Calculated properties

According to r2SCAN+rVV10, a (101)-oriented CaSc₄Zn₅ surface in P4/mmm (t_film = 9.9 Å) (remark: doubtful: it includes the strain energy of another functional's geometry) has a surface formation energy of 1.64 J/m².
At the r2SCAN+D3(BJ)-ATM level, Sb_As in BaPtAs₂O₈ in C2/m (1/6 substitution) shows a substitution energy E_sub of 0.92 eV.
According to HSE06, a (100)-oriented BaAuSn₃ surface in I4mm (t_film = 5.0 Å) has a work function of 4.04 eV.
At the SCAN+rVV10 level, a (001) film of RbTiSe₂ (approximately 8 Å thick, indexed in the unit cell of the ordered structure) shows a maximum atom-resolved spin moment of 0.891 μ_B.
At the r2SCAN level, Os_Ru in MgRu₂Ge₂ in I4/mmm (1/10 substitution) shows a substitution energy E_sub of 0.74 eV.
At the r2SCAN level, Pt4Cu in I4/m shows an a of 6.137 Å, a lattice parameter c of 3.885 Å, a calculated density of 19.16 g/cm³, a mean nearest-neighbor separation of 2.702 Å and an average distance between Cu and its 12 nearest neighbours of 2.739 Å.
According to r2SCAN, a (11-20) film of Rb₂K₂BeAs₂ (about 8 Å thick, orientation given in the ordered crystal's axes, with iron in place of the outermost beryllium) has a net spin moment of 0.38 μ_B/atom.
At the optPBE-vdW level, the (10-10) surface of La3As2S in P-3m1 (11.1 Å film) (remark: doubtful: it includes the strain energy of another functional's geometry) shows a surface formation energy of 1.59 J/m².
According to LDA, a (112̄0)-oriented PbS surface in P6₃/mmc (t_film = 8.1 Å) has a CBM depth below vacuum of 3.70 eV. Measurements on PbS (Fm-3m) find an electron affinity of 4.6 eV (300 K).
According to MS0, CoNi₇ in Fm3̄m has a maximum atom-resolved spin moment of 1.834 μ_B.
According to AM05, monoclinic AlNbO4 in C2/m has a computed band-gap energy of 3.57 eV.
According to r2SCAN, P substituting for Sb (site 2 of 4) in In4AlAsSb4 in Imm2 (1 in 12) has an a of 4.485 Å, a b-axis length of 4.486 Å, a lattice parameter c of 31.73 Å, a mean distance between the dopant and its 4 nearest neighbours of 2.595 Å and a volume change per atom of -2.088 %.
According to HSE06, the (100) surface of NbW2 in Cmmm (6.4 Å film) has a computed band-gap energy of 0.00 eV.
At the HSE06 level, a (010) film of Sc2NiAs (about 9 Å thick (on the ordered crystal's own axes)) shows a computed band-gap energy of 0.00 eV.
At the PBEsol level, the (010) surface of Cu2GeSSe2 in Imm2 (11.5 Å film) shows a mean nearest-neighbor separation of 2.266 Å, a film thickness (nucleus to nucleus) of 9.766 Å and a closest atom–atom distance of 2.163 Å.
According to MS-PBEl, a (110)-oriented TaAu₂Cu surface in P4mm (t_film = 6.1 Å) has a work function of 4.54 eV.
According to HSE06, Te_Se× (next to 4 Hg) in CdHg₅Se₂Te₄ in Cm (36-atom supercell, referenced to the pure elements) (remark: doubtful: it includes the strain energy of another functional's geometry) has a formation energy E_f of 0.10 eV.
According to r2SCAN, the (100) surface of CeS2 in P4/nmm (16.0 Å film) has an E_vac − E_VBM of 6.59 eV.
According to HSE06, the (001) surface of Ni3Si4 in C2/m (4.5 Å film) has a computed band-gap energy of 0.00 eV.
According to r2SCAN, V_Al× in Ti₂Al in I4/mmm (27-atom simulation cell) has an average displacement of first-nearest-neighbor atoms away from the defect site of -0.174 Å and a largest displacement of a host atom of 0.188 Å.
At the r2SCAN+rVV10 level, WReSn in I4/mmm (remark: doubtful) shows a density of states within about 0.4 eV of the Fermi energy of 0.341 states/eV per atom.
At the HSE06 level, Cd_Ag in Ca₄MgAg in P4/mmm (1/4 substitution) shows a density of states within about 0.4 eV of the Fermi energy of 0.751 states/eV per atom.
According to r2SCAN, a (010)-oriented Y₂IrSi₂ surface in C2/m (t_film = 4.2 Å) has a work function of 3.34 eV.
At the r2SCAN+D3(BJ) level, a (101̄0)-oriented BaAg₂Al surface in R3̄m (t_film = 7.9 Å) shows a surface formation energy of 1.05 J/m².